Computed values

Task: estimate the r²SCAN + a Boltzmann size-effect model result for blue gold (AuIn₂) (grain-boundary-free, perfectly rough surfaces (p = 0), orientationally averaged) (remark: not checked against measurements; its bulk resistivity comes from a calculation that missed its lab check).
Answer: electrical resistivity at T = 295 K for a square cross-section interconnect line with 5 nm width 29.6 μΩ·cm, electrical resistivity at T = 295 K for a square cross-section interconnect line with 10 nm width 18.7 μΩ·cm, electrical resistivity at T = 295 K for a square cross-section interconnect line with 20 nm width 13.1 μΩ·cm and electrical resistivity at T = 295 K for a square cross-section interconnect line with 50 nm width 9.71 μΩ·cm

Q: What does r²SCAN + T-matrix and Boltzmann transport give for Nb on Si's site in diamond cubic Si (space group Fd-3m) (charge +1, Nb relaxed off the site, no free-carrier scattering) (remark: this method missed its lab check on dopants that give free carriers; rough, as it's largely extrapolated to long waves)?
A: The phonon thermal conductivity at 300 K and a defect density of 1 × 10²¹ cm⁻³ is 22.5 W/(m·K).

Task: estimate the HSE06 ΔSCF on r²SCAN+rVV10 geometries result for a surface Ga atom (bonded to 3 O, and to C of the adsorbate; 1.0 Å below the adsorbate-free surface's top heavy atom) beside reacted AlEt3 (split into C4H10Al (on O) and C2H5 (on Ga)) on clean a-InGaZnO₄ slab (θ = 0.86 nm⁻²) (remark: its lab check passed, but had no case like this; one small patch, and a learned potential made the glass; its calibration, in a metal, may not carry over; other products may be lower).
Answer: Ga 2p3/2 core ionization energy (relative to the vacuum level of the surface with no adsorbate, calibrated using one experimental peak) 1123.20 eV

Q: What does ωB97M-V/SMD//B3LYP-D4 give for Si-N bond breaking by HF(aq) in SiCN modeled as a Si(CH₂SiH₃)(OH)₂-NHSiH₃ cluster (3 extra explicit H2O, [etchant] = 1 M, associative pathway) (remark: this method missed its lab check)?
A: The electronic complexation energy (reactant complex minus separated reactants) is -32.7 kJ mol⁻¹, the electronic energy of the Si–F bond-forming first transition state with respect to the separated reactants is -15.9 kJ mol⁻¹, the electronic energy ΔE of the addition intermediate referenced to the free reactants is -76.9 kJ mol⁻¹, the electronic energy of the silicon–nitrogen bond cleavage transition state (TS2) referenced to the infinitely separated reactants is -72.8 kJ mol⁻¹ and the ΔEel(separated reactants → product complex) is -90.5 kJ mol⁻¹.

Task: estimate the rev-vdW-DF2 on r²SCAN+rVV10 geometries result for Cu single atom on pristine 1T-phase PtSe₂ monolayer, free-standing (remark: the same calculation in r2SCAN+rVV10 missed its lab check).
Answer: depth of the deepest binding site below the free-atom energy (positive if bound) 1.76 eV and transition-state energy for penetration relative to the free atom -0.47 eV

Task: estimate the r²SCAN molecular dynamics result for the recoil ejection of H from the surface of α-cristobalite SiO2(101) with 4.9 OCH3 per nm² (kick along the outward normal to the H atom, which has 1 H-C bond to the surface and is outermost, 1.63 nm² cell at 0 K) (remark: not checked against measurements; from the kinematics of one elastic head-on hit from behind, so not a sputtering threshold).
Answer: lowest helium ion kinetic energy that can impart the threshold recoil 7.51 eV, lowest neon ion kinetic energy that can impart the threshold recoil 26.7 eV, lowest argon ion kinetic energy that can impart the threshold recoil 50.3 eV, lowest krypton ion kinetic energy that can impart the threshold recoil 103 eV, lowest xenon ion kinetic energy that can impart the threshold recoil 160 eV and critical electron-beam energy for recoil ejection 2.22 keV

Q: What does r²SCAN on HSE06 geometries give for Co on Si's site in 4H-SiC (space group P63mc) (4H polytype, charge -2, spin 3/2, on the hexagonal site of Si, about C3v symmetry, nucleus: Si with 4 C at 1.82 to 1.91 Å, 3.07 Å from the atom with the most spin, mean of 6 alike)?
A: The ∫(ρ↑ − ρ↓) dV over the atom's Voronoi cell is 0.016 electrons.

Task: estimate the ωB97M-V//ωB97X-D3(BJ) result for gaseous BH2(CO)⁻ (anion of: carbonyldihydridoboron).
Answer: ground-state 2S + 1 value 1

Q: What does DFT-HSE06 give for W on B's site in cubic BAs (space group F-43m) (charge -1, W relaxed off the site, like an interstitial beside a vacancy) (remark: rough, as its electronic state depends on the k-points; rough, as it relaxed to another structure than r2SCAN's; that move may be an artifact of one k-point)?
A: The W–As distance for the 2nd to 3rd nearest As atoms among the neighbors of W and of its initial site is 2.48 Å, the longitudinal force constant between W and each of the 2nd to 3rd nearest As atoms neighboring it or its starting site is 8.8 eV/Å², the interatomic distance between W and the 4th through 5th closest of the arsenic atoms adjacent to it or to its unrelaxed position is 2.53 Å, the W–As bond-stretching force constant (4th to 5th closest As atoms among the neighbours of W and of its original site) is 9.1 eV/Å², the 6th shortest W···As contact distance among As atoms adjacent to W or to its initial position is 2.56 Å and the W–As bond-stretching force constant (6th closest As atom among the neighbours of W and of its original site) is 9.3 eV/Å².

Q: What does ωB97M-V//PBE0-D3(BJ) give for the gas-phase reaction Ru(acnac)3 → Ru(acnac)2 + acnac (acnac: 4-methylamino-3-penten-2-onato) (remark: not checked against measurements)?
A: The bond-breaking enthalpy at 298 K is 320.9 kJ mol⁻¹, the ΔG (298 K, 1 bar) is 251 kJ mol⁻¹, the ΔG (500 K, 1 bar) is 204 kJ mol⁻¹ and the ΔG (700 K, 1 bar) is 157 kJ mol⁻¹.

Task: estimate the RPBE at r²SCAN's lattice result for a defect pair of Cu at an interstitial site and substitutional Si on the Hf site in monoclinic HfO₂ (space group P2₁/c) (defect charge +3, C1 point symmetry).
Answer: minimum Si-O bond distance at the defect site 1.673 Å

Task: estimate the DFT-PBEsol result for perovskite-type LaAlO₃ ((001) film, -3% epitaxial strain, I4/mcm structure, pseudocubic cell with a ≤ b) (remark: the same calculation in r2SCAN+rVV10 missed its lab check; r2SCAN+rVV10 missed a lab check of how strain shifts anatase's soft mode).
Answer: a-axis soft-mode frequency 199 1/cm, ω_soft (E ∥ b) 199 1/cm, soft-mode wavenumber along c 193 1/cm, a-axis soft-mode contribution normalized to the a-axis ionic dielectric constant 0.74, soft-mode share of the b-axis lattice permittivity 0.74 and c-axis soft-mode contribution normalized to the c-axis ionic dielectric constant 0.76

Q: What does r²SCAN+rVV10 give for an unsupported 6-cation-layer (010) slab cleaved from ferroelectric o-Hf₀.₅Zr₀.₅O₂ (Pca21) (polar c axis, alternating Hf/Zr planes, 1 × (O → NH) per 27 Å² surface cell on each side) (remark: the same calculation in HSE06 missed its lab check; sensitive to the arrangement of H; the k-mesh can miss a band edge)?
A: The IP (bulk VBM, higher-vacuum-level side) is 6.90 eV and the ionization energy from the bulk VBM at the surface with the lower vacuum level is 6.86 eV.

Task: estimate the LAK on r²SCAN geometries result for a Zn atom (neighbours O at 1.91, 2.00, 2.05 and 2.16 Å; H at 1.76 Å; nearest metal Zn at 2.88 Å; 1.76 Å from the defect) at interstitial H (charge 0; as H on metal; nearest metals Zn at 1.8 Å, Zn at 1.9 Å, Ga at 2.5 Å, Ga at 3.2 Å and Zn at 3.5 Å) in amorphous gallium zinc oxide with an atomic Ga:Zn ratio of 1:1 (remark: a learned potential made the glass; the structure isn't a minimum in HSE06; this form is never the stable one in HSE06).
Answer: integrated s spin density within the atom's PAW sphere -0.009 electrons, spin-up minus spin-down p occupancy of the atom's PAW sphere 0.005 electrons and atomic d spin population ρd within the PAW radius 0.066 electrons

Task: estimate the RPBE on r²SCAN+rVV10 geometries result for Na single atom on pristine 1T-phase ZrS₂ monolayer, free-standing (remark: the same calculation in r2SCAN+rVV10 missed its lab check).
Answer: depth of the deepest binding site below the free-atom energy (positive if bound) 2.24 eV

Q: What does DFT-r2SCAN give for nitrogen at the coincidence-site-lattice interface between iridium (111) and nitrogen-terminated TiN(111) (minimum-energy interstitial site, 1 solute atom/1.02 nm², supercell matching 16:13 surface cells, rotation θ = 13.9°, ε(TiN) = 0.8%, 0.8%) (remark: not checked against measurements; an idealized interface, with no sites tried inside the TiN)?
A: The segregation energy relative to an interstitial site in bulk Ir (negative = favorable segregation) is -1.59 eV.

Task: estimate the DD-RSH-CAM result for B on Y's site in rhombohedral YOF (space group R-3m) (remark: this charge state isn't settled).
Answer: d_min(B–O), q = 0 1.50 Å, displacement of B from the lattice site in charge state 0 1.03 Å, d_min(B–O), q = -1 1.36 Å, displacement of B from the lattice site in charge state -1 1.25 Å, d_min(B–O), q = -2 1.31 Å and displacement of B from the lattice site in charge state -2 0.67 Å

Q: What does DFT-HSE06 give for tetragonal NaAlGe (space group P4/nmm) (r2SCAN-relaxed structure)?
A: The vF (Fermi-surface average) is 4.80 ×10⁵ m/s.

Q: What does rev-vdW-DF2 give for the band of the skeletal bend at CH bonded to two C (mixed with the skeletal bend at CH bonded to two C and Cu; the 4th highest in wavenumber of 5 such; one mode per cell) at the reacting site after the step aniline → NHPh* + H* (aniline dissociates at a bond to H) on pristine Cu(111) slab (A_cell = 0.9 nm²) (remark: such values missed their lab check in r2SCAN+rVV10; the product may have lower forms)?
A: The wave number (harmonic) is 607 1/cm.

Q: What does ωB97M-V/SMD//B3LYP-D4 with no outer waters give for aqueous [HfCl2(OH)2(H2O)2] (distorted octahedral, singlet)?
A: The HOMO energy level (E_HOMO) is -10.524 eV, the LUMO energy (may be a diffuse state) is 0.527 eV, the Gibbs energy of solvation in a continuum solvent is -137.3 kJ mol⁻¹ and the μ is 11.31 D.

Q: What does RPBE//rev-vdW-DF2 give for the reaction Ti(cyclo[CCHCHCHCH])* → Ti* + cyclo[CCHCHCHCH]* on Si-terminated C54-TiSi2(111) precovered with 8.8 Si per nm² (lateral cell area: 1.36 nm²) (remark: the surface itself rearranges; the saddle is mainly another motion than the bond's breaking)?
A: The activation barrier relative to the adsorbed reactant is 2.77 eV, the Ea,rev (from separately adsorbed products) is 1.02 eV and the TS energy shift, covered minus clean surface, gas-referenced is 0.37 eV.

Q: What does harmonic transition-state theory on rev-vdW-DF2 give for the decomposition of adsorbed SiCl₃N(C(CH₃)(NCH(CH₃)₂))(CH(CH₃)₂) to adsorbed N,N'-diisopropylacetamidinate and adsorbed SiCl₃ on the silicon-terminated (111) surface of CoSi₂ (iPr-amd: N,N'-diisopropylacetamidinate) (remark: this method missed its lab check on barriers; a lower path, on which other bonds change too, may exist)?
A: The log10(k_rev/s⁻¹) at 300 °C, per site at unit coverages is -20.0 and the log10 γ at 300 °C, γ = reaction probability per gas-surface collision is -22.6.

Q: What does r²SCAN on HSE06 geometries give for interstitial O in rutile SnO₂ (space group P4₂/mnm) (charge +1, spin 1/2, about C1 symmetry, nucleus: O with 3 Sn at 2.05 to 2.11 Å, 2.63 Å from the atom with the most spin) (remark: in a test radical the isotropic part was over 25% off the all-electron value)?
A: The a_iso(¹⁷O) is -5.94 MHz and the anisotropic part b of the ¹⁷O hyperfine interaction (A∥ = a_iso + 2b) is -3.40 MHz.

Q: What does r²SCAN on r²SCAN+rVV10 geometries give for an F atom (bonded to 2 Zr of the surface) of reacted SiF4 (split into F3Si (on O and Zr) and F (on Zr)) on pristine monoclinic ZrO₂(1̄11) (θ = 0.75 nm⁻²) (remark: other products may be lower)?
A: The ground-state Bader charge of F is -0.78 e, the Bader charge of F with the core hole (hole charge included) is -0.03 e and the increase in the adsorbate's Bader electron population with the core hole (an overestimate of the charge transfer) is 0.23.